First-principles data

With PET-OMat-S (machine-learned potential), we obtain for CuHfPd [I4mm] a formation energy per atom of -0.55 eV per atom.
With PET-OMat-S (machine-learned potential), we obtain for InSeTl [C2/m] a lowest zone-center optical phonon frequency (negative if imaginary) of 28.35 cm⁻¹.
Calculations on neutral V_Se (5-fold site) in BiCuSe₃Sr [P1̄] (36-atom cell) with DD-r2SCANH yield a theoretical largest gap near E_F of 1.427 eV and a theoretical HOMO-LUMO energy gap ΔE_HL of 1.427 eV.
With DFT (r2SCAN), we obtain for a full-Heusler AlCo₂Mn(110) slab (6.0 Å film) (remark: doubtful) a WF of 4.70 eV.
With DFT (LDA), we obtain for the (110) surface of ScTiIrNi [F-43m] (10.9 Å film) a density of electronic states g(E) within roughly 0.2 eV on either side of the Fermi level of 0.816 states/eV per atom.
With DFT-PBEsol, we obtain for SnV [P6/mmm] (remark: doubtful: the average over energy may be far from the value at the Fermi level itself, and can even change the other way) a density of electronic states g(E) within roughly 0.2 eV on either side of the Fermi level of 0.839 states/eV per atom.
Calculations on neutral V_F in elpasolite BiCs₂F₆Na (30-atom cell, from the pure elements) with SevenNet-0 (machine-learned potential) yield a defect formation enthalpy ΔH_f of 3.96 eV.
With hybrid DFT (HSE06), we obtain for an O₆Ti₂V(010) slab [Pnnm] (9.9 Å film) a magnetization M of 0.11 Bohr magnetons per atom.
Calculations on the (101) surface of Hf3Zn2 [P4/mmm] (9.5 Å film) with hybrid DFT (HSE06) yield a density of electronic states g(E) within roughly 0.2 eV on either side of the Fermi level of 0.574 states/eV per atom.
With r2SCAN+rVV10, we obtain for neutral V_Ga (next to 3 As and 1 P) in Al₄AsGa₃P₆ [R3m] (56-atom cell, from the pure elements) (remark: doubtful) a defect formation enthalpy ΔH_f of 3.71 eV.
Calculations on neutral V_Ge (site 1 of 3) in Ge₄InLa₂Pt₃ [P4̄m2] (30-atom cell) with hybrid DFT (HSE06) yield a density of electronic states g(E) within roughly 0.4 eV on either side of the Fermi level of 0.297 states/eV per atom.
Calculations on W substituting for Hf in HfPdSi [Pnma] (25% W) with DFT (r2SCAN) yield an a-axis length of 6.485 Å, a b of 3.827 Å, a c of 7.503 Å, a mean dopant–neighbour distance over the 15 closest atoms of 2.977 Å and a lattice volume change on a per-atom basis of -3.159 %.
Calculations on neutral Te_S (site 6 of 6) in Hf₃S₆Te₄Zr₂ [P1] (30-atom cell) with BEEF-vdW yield a density of electronic states g(E) within roughly 0.4 eV on either side of the Fermi level of 0.217 states/eV per atom.
With vdW-DF2, we obtain for a vanadium atom occupying a platinum lattice site (site 2 of 2) in Hf₂Pt₂Se₃Te₅ [P1] (1 in 4) (remark: doubtful: it includes the strain energy of another functional's geometry) a ΔE_sub of -0.79 eV.
With r2SCAN-L, we obtain for a neutral Zn-on-Pd antisite in Pd2AuZn3 [P4/mmm] (24-atom cell) a density of electronic states g(E) within roughly 0.4 eV on either side of the Fermi level of 0.328 states/eV per atom.
With DFT (r2SCAN), we obtain for Al₄Ru₆TiW [Pmmm] a volume of 13.8 A^3/atom.
With hybrid DFT (HSE06), we obtain for neutral Ti_Ga in AlGaTi [I4₁/amd] (24-atom cell) a density of electronic states g(E) within roughly 0.4 eV on either side of the Fermi level of 0.357 states/eV per atom.
Calculations on a (0001)-oriented film of AgPd₂Sc₄ (about 15 Å thick (on the ordered crystal's own axes), with Lu for the outermost Sc) with DFT-PBEsol yield a density of electronic states g(E) within roughly 0.2 eV on either side of the Fermi level of 0.893 states/eV per atom.
With DFT (r2SCAN), we obtain for Bi substituting for Si in LaCu2GeSi [I4mm] (1 in 5) a density of electronic states g(E) within roughly 0.4 eV on either side of the Fermi level of 0.243 states/eV per atom.
Calculations on C₂Ga₂TaV₃ [P3m1] with BLYP yield a density of electronic states g(E) within roughly 0.2 eV on either side of the Fermi level of 0.573 states/eV per atom.
With DFT (r2SCAN), we obtain for Cu substituting for W in scheelite-type BaWO4 [I41/a] (12.5% Cu) an a-axis length of 5.630 Å, a c of 12.77 Å, a mean dopant–neighbour distance over the 4 closest atoms of 1.800 Å and a lattice volume change on a per-atom basis of 0.220 %.
With DFT (r2SCAN), we obtain for a NpOS(100) slab [P4/nmm] (7.5 Å film) (remark: doubtful: it includes the strain energy of another functional's geometry) a surface formation energy of 0.72 J m⁻².
With hybrid DFT (HSE06), we obtain for Sr_Cs in Cl₂Cs [I4/mmm] (1 in 10) (remark: doubtful: the cell's symmetry or starting geometry may have kept it from a lower structure) a ΔE_sub of -2.47 eV.
With DFT (r2SCAN), we obtain for a neutral Pd-on-Co antisite in CoPdNiSi6 [P3m1] (36-atom cell) an average nearest-neighbor outward relaxation at the defect site of 0.125 Å and a maximum host-atom displacement of 0.182 Å.